Computed values

orthorhombic W$_{2}$VReTe$_{8}$ (Imm2, No. 44); rev-vdW-DF2; calculated band gap: 0.5 eV
HfZr3S8 (R-3m), sheet, 2 layers; HSE12; calculated band gap: 2.2 eV
Ba2SrPd (Immm), (010) surface, 12.1 Å film; LDA (VWN); calculated band gap: 0.0 eV
SrMgAg2Zn2 (P-3m1), (11-20) surface, 6.8 Å film; r²SCAN; calculated band gap: 0.0 eV